First-principles data

outdiffusion of oxygen at the NiAl(100) surface with Al termination, weakest-bound O_ads of 7 per cell (10.6 atoms nm⁻²), starting 2.15–4.3 Å below the surface and ending in the first 2.15 Å below it, both at minimum-energy sites, coadsorbates staying on the surface by BEEF-vdW on rescaled rev-vdW-DF2 geometries (remark: not checked against measurements; the layer reconstructs the surface, and other reconstructions may be lower; a whole plane shifted sideways, so it may depend on the slab's size; metastable, as a structure with another adatom moved lies lower; the saddle leads to a state with a displaced host atom; not the effective barrier, as the route passes a lower minimum that would trap the atom) -> energy of the saddle point relative to the starting site, without zero-point energy 0.05 eV
N migration (inward) at C54 TiSi2(111) (Si termination), axes a < b < c, 1.5 N atoms/nm², from its most stable site up to 2.15 Å deep to that 2.15 to 4.3 Å deep by r2SCAN+rVV10 on rescaled rev-vdW-DF2 geometries (remark: not checked against measurements; the clean surface is partly reconstructed; not the effective barrier, as the route passes a lower minimum that would trap the atom) -> energy of the saddle point relative to the starting site, without zero-point energy 1.37 eV
inward diffusion of N at the Ni/Si-terminated NiSi(010) surface, axes b < a < c, the most weakly bound atom of an adsorbed layer of 5.2 N atoms/nm² (3 per cell), with the others left on the surface, from its most stable site up to 2.15 Å deep to that 2.15 to 4.3 Å deep by rev-vdW-DF2 (remark: not checked against measurements; not the effective barrier, as the route passes a lower minimum that would trap the atom) -> energy of the saddle point relative to the starting site, without zero-point energy 1.35 eV
outward diffusion of H at the W(110) surface, the most weakly bound atom of an adsorbed layer of 15.8 H atoms/nm² (9 per cell), with the others left on the surface, from its most stable site up to 2.15 Å deep to that on the surface by rev-vdW-DF2 (remark: not checked against measurements; metastable, as a structure with another adatom moved lies lower; the saddle leads to a state with another adatom moved; not the effective barrier, as the route passes a lower minimum that would trap the atom) -> energy of the saddle point relative to the starting site, without zero-point energy 0.08 eV